formula  symmetry  case  functional  remark  result
monoclinic hafnium oxide  #14  B-for-Hf substitution, defect charge +3, off-center B resembling an interstitial next to a vacancy, scattering by free carriers excluded, 1e20 defects per cm³  r2SCAN + T-matrix and Boltzmann transport  this method missed its lab check on dopants that give free carriers; the host's anharmonic force constants fit less well than usual  mean rate of pure mass-difference scattering of phonons by defects at 1.5 THz 0.87 ns⁻¹; mean rate of pure mass-difference scattering of phonons by defects at 2 THz 2.6 ns⁻¹; mean rate of pure mass-difference scattering of phonons by defects at 3 THz 14 ns⁻¹; mean rate of pure mass-difference scattering of phonons by defects at 4 THz 39 ns⁻¹; mean rate of pure mass-difference scattering of phonons by defects at 6 THz 53 ns⁻¹; mean rate of pure mass-difference scattering of phonons by defects at 8 THz 16 ns⁻¹
AlN (P63mc) with Se on 1.39% of the N sites (6.7×10²⁰ cm⁻³)  -  periodic array of neutral dopants, at the undoped r2SCAN lattice, site symmetry m, no spin-orbit coupling  r²SCAN  not checked against measurements; one dopant per cell can't show mixed charge states  number of free carriers per dopant atom in the host bands 0.00
bare Pt(111)  -  C atom (in C11H10Co2O5; bonded to O and Co, and to Pt of the surface; one of 3 alike) of the adsorbed product of the step CCTBA → CO* + C11H10Co2O5* (CCTBA dissociates at its Co-C bond), coverage 0.94 per nm²  RPBE ΔSCF on r2SCAN+rVV10 geometries  not checked against measurements; the program warned about the relaxation's electronic state; the product may have lower forms  core-level C 1s binding-energy shift (relative to C bonded to O and Co in gaseous CCTBA, a mean over 6 such atoms, after adding the adsorbate-free surface's work function) -1.71 eV
rutile tin dioxide  -  Cd-for-Sn substitution, N↑ − N↓ equivalent to 2 μB at q = 0 and 1 μB at q = -1  HSE  the carrier changes its orbital on the way; such barriers missed their lab check, and real ones can be far lower  Marcus barrier for electron capture in charge state 0 0.77 eV; classical h⁺ capture barrier (CCD curve crossing, q<sub>initial</sub> = -1) 0.05 eV; Marcus hole-capture barrier, q = -1 0.04 eV
amorphous In-Ga mixed oxide with a molar In-to-Ga ratio of 1:1  -  O atom (bonded to 2 In and 1 Ga; 2.53 Å from the defect) at interstitial H (charge -1; as H on metal; nearest metals Ga at 1.8 Å, In at 2.1 Å, In at 2.3 Å, In at 3.0 Å and Ga at 3.3 Å)  LAK on r2SCAN geometries  such values missed their lab check; a learned potential made the glass; usually not the lowest form at this charge  nuclear quadrupole coupling constant C_Q of ¹⁷O 5.42 MHz
amorphous InGaZnO_x (In/Ga/Zn molar ratio 1/2/1)  -  Zn atom (bonded to 4 O; 3.30 Å from the defect) at an O vacancy (charge +2; the missing O was bonded to 2 Ga and 1 Zn; nearest metals Ga at 1.9 Å, Zn at 2.3 Å, Ga at 2.6 Å, Zn at 3.2 Å and Zn at 3.2 Å)  r²SCAN  not checked against measurements; a learned potential made the glass; without the cell's charged background, about 0.2 eV higher per unit of positive charge; with the core hole its sign may differ  initial-state Zn 1s binding energy relative to the average for zinc in the defect-free film -0.04 eV; initial-state Zn 1s core-level binding energy shift relative to the same atom in the defect-free structure -0.47 eV
amorphous In-Ga oxide (In:Ga = 1:5)  -  O atom (bonded to 2 Ga; to 1 In and 2 Ga without the defect; 3.63 Å from the defect) at interstitial H (charge -1; as a hydroxyl; nearest metals Ga at 2.5 Å, Ga at 2.6 Å, Ga at 2.8 Å, Ga at 3.0 Å and Ga at 3.2 Å)  HSE06 on r2SCAN geometries  such values missed their lab check; a learned potential made the glass; metals trap two of the electrons, and in HSE06 such forms are almost never as stable as charge +1; includes a lasting rearrangement of the glass; the sign means little, as η is near 1  nuclear quadrupole coupling constant C_Q of ¹⁷O -4.49 MHz
undercoordinated Si site (one dangling bond, three bonds to Si) occupied by B instead of Si near the interface between a film of HfSiO<sub>4</sub> and its Si(001) substrate  -  0.6 Å into the silicon from its lower (001) interface with HfSiO<sub>4</sub> (interface 2)  HISS  one site in one model; not checked against measurements  passivation reaction energy (negative if exothermic) exchanging atoms with α-rhombohedral B and Si (Fermi level at mid-gap of Si) 0.53 eV
β-Ga2O3  C2/m  Be on Ga's site next to Mg on Ga's site, in its lowest form at each charge  DD-r2SCAN  the pair may not be bound; not checked against measurements  ε(1-/2-) − E<sub>v</sub> 2.41 eV; d(E<sub>T</sub> − E<sub>V</sub>)/dp, -1/-2 level -2 meV/GPa; pressure coefficient of E<sub>C</sub> − ε(-1/-2) 47 meV/GPa
gaseous SeMe(iPr)  -  name: isopropyl(methyl)selenium  binary-encounter-Bethe (BEB) theory on Hartree-Fock orbitals with an ωB97M-V threshold  this method missed its lab check  maximum total ionisation cross section by electron impact 15.5 Å²
ZnO (P63mc) with Nb on 2.78% of the Zn sites (1.2×10²¹ cm⁻³)  -  periodic array of neutral dopants, at the undoped r2SCAN lattice, site symmetry m, no spin-orbit coupling  HSE06 on r2SCAN geometries  not checked against measurements; another form is close in energy, and other methods may prefer it; unreliable, as the coarse k-mesh may polarize the carriers falsely  E<sub>v</sub>(minority spin) − E<sub>v</sub>(majority spin) 0.018 eV; minority-minus-majority spin splitting of the conduction band minimum (CBM) 0.130 eV
hexagonal Ti<sub>2</sub>AlC  #194  vacancy-assisted K migration, on the Al sublattice, in a pair with one Al vacancy  PBEsol on r2SCAN geometries  not checked against measurements; a structure wasn't relaxed in its final electronic state; activation energies built on it missed their lab check  activation energy for migration within the (001) plane 0.81 eV; highest saddle-point energy for solute jumps, relative to the most stable solute–vacancy pair 0.22 eV